Computed values

LaMg2Si2 (space group P4/mmm), partner: Mg(0001), face: (0 0 1) | DFT-r2SCAN | W_adh with Mg(0001) (DFT, r²SCAN) 1.67 J/m^2 | r2SCAN wetting ratio with Mg(0001) 1.36
PaNi2OsBe2 (space group Cmmm), partner: Mg(0001) | DFT-r2SCAN | W_adh with Mg(0001) (DFT, r²SCAN) 2.25 J/m^2 | r2SCAN wetting ratio with Mg(0001) 1.84
Ti2AlN (space group R-3m), partner: Mg(0001) | DFT-r2SCAN | W_adh with Mg(0001) (DFT, r²SCAN) 2.95 J/m^2 | r2SCAN wetting ratio with Mg(0001) 2.42
YMgPt (space group P-62m), partner: Mg(0001) | DFT-r2SCAN | W_adh with Mg(0001) (DFT, r²SCAN) 1.56 J/m^2 | r2SCAN wetting ratio with Mg(0001) 1.28
HfTi3O (space group Pm-3m), partner: Mg(0001) | DFT-r2SCAN | W_adh with Mg(0001) (DFT, r²SCAN) 2.24 J/m^2 | r2SCAN wetting ratio with Mg(0001) 1.83
Sc2AlO (space group P6_3/mmc), partner: Mg(0001), face: (0 0 1) | DFT-r2SCAN | W_adh with Mg(0001) (DFT, r²SCAN) 2.41 J/m^2 | r2SCAN wetting ratio with Mg(0001) 1.97
BaC6 (space group P6_3/mmc), partner: Mg(0001) | DFT-r2SCAN | W_adh with Mg(0001) (DFT, r²SCAN) 0.87 J/m^2